Simulation summary

Task: estimate the rVV10 result for Pb2GeCl6 (R-3m).
Answer: lowest optical phonon at the zone centre (negative if imaginary) -75.93 cm⁻¹

Task: estimate the PET-MAD-S 1.6 (machine-learned potential) result for CdTi2Mo (P4/mmm).
Answer: lowest optical phonon at the zone centre (negative if imaginary) 124.6 cm⁻¹